[HSE06] β-N4Si3 (P6_3/m), strontium on the silicon site, charge state -2, Sr relaxed off-center, resembling an interstitial–vacancy pair (remark: its small supercell probably lowers the symmetry): on-site force constant of Sr along the softest direction = 6.4 eV/Å², intermediate principal on-site spring constant k_mid of strontium = 10.8 eV/Å², on-site force constant of Sr along the stiffest direction = 21.7 eV/Å²